DFT results

With r2SCAN+rVV10, we obtain for NH4Al(CO3)(OH)2 (space group #62) a B/G ratio of 2.89, a longitudinal wave velocity of 5.92 km/s, a shear sound velocity of 2.88 km/s, an average sound speed v_avg of 3.24 km/s, a T_D of 485 K and a lower limit of lattice thermal conductivity of 1.6 W/(m K).
With DFT (r2SCAN), we obtain for the 193Ir Mössbauer spectrum of Zr2Ti3Ir (space group P63/mmc) an Ir Mössbauer shift δ (w.r.t. Ir metal) of 2.38 mm/s.
Calculations on Fe2As3 (space group #167) with DFT (r2SCAN) yield an elastic stiffness C11 of 185 GPa, an elastic stiffness C12 of 59.2 GPa, an elastic stiffness C13 of 67.9 GPa, an elastic stiffness C33 of 161 GPa, an elastic stiffness C44 of 91.1 GPa and an elastic stiffness C14 of -19.5 GPa.
With r2SCAN+U, we obtain for NiK2TeO6 (space group #146) a potassium 3p occupation number per atom of 5.9, a mean energy of the filled potassium 3p states measured from the valence band edge of -11.47 eV, a nickel 3d occupation number per atom of 8.0, a mean energy of the filled nickel 3d states measured from the valence band edge of -3.18 eV, a tellurium 5s occupation number per atom of 0.7 and a mean energy of the filled tellurium 5s states measured from the valence band edge of -8.77 eV.